Calculated properties

With HSE06 on r²SCAN+rVV10 geometries, we obtain for a free-standing (011) slab of nonpolar orthorhombic (Pbcn) HfO₂ with 5 cation layers (indexed on a 4.9 × 5.7 × 5.2 Å cell, bare) (remark: not checked against measurements; it may have no barrier to the lower form; only metastable) a surface energy (mean of both faces) of 1.8 J/m^2, a ΔE_tot w.r.t. the bulk P21/c phase of 897.0 meV per cation and an absolute electrostatic potential energy difference between the vacuum regions on either side of the slab of 0.00 eV.

Calculations on HfSi(110) (Pnma) (outer planes as cut: Si/Si/Hf/Hf at depths of 0.0/0.3/0.7/1.2 Å, axes: 6.9 × 3.8 × 5.2 Å) with optB88-vdW//rev-vdW-DF2 (remark: not checked against measurements) yield a surface energy (at mid-range chemical potentials) of 1.9 J/m^2.

With one-shot HSE06 on r²SCAN+rVV10 orbitals and geometries, we obtain for a free-standing (101) slab of tetragonal (P42/nmc) ZrO₂ with 5 cation layers (indexed on a 3.6 × 3.6 × 5.2 Å cell, with 1 × (O replaced by 2 Cl) on each face per 45 Å² cell) (remark: not checked against measurements) a surface energy (mean of both faces, relative to the crystal and free HCl and H2O at 0 K) of 0.4 J/m^2, a relative energy ΔE with the bulk m-phase (P21/c) and isolated HCl and H₂O at 0 K as reference states of 223.1 meV per cation, an E_rel of the parent crystal (reference: bulk monoclinic P21/c) of 96.6 meV per cation, a ΔE per O → 2 Cl exchange vs. the bare slab (HCl in, H₂O out, negative if favorable) of -2.027 eV and an ionization potential change ΔI compared with the bare slab (bulk valence band top to vacuum level, both faces averaged) of 1.11 eV.

With LDA on r²SCAN+rVV10 geometries, we obtain for a free-standing (111) slab of monoclinic (P21/c) Hf₀.₅Zr₀.₅O₂ with 5 cation layers (Hf and Zr in alternate planes, with 1 HCl taken up on each face per 49 Å² cell) (remark: not checked against measurements) a surface energy (mean of both faces, relative to the crystal and free HCl at 0 K) of 0.9 J/m^2, an energy measured from the monoclinic (P21/c) bulk and a reservoir of free HCl at 0 K of 266.0 meV per cation and a reaction energy per HCl taken up by the bare film (negative if exothermic) of -2.166 eV.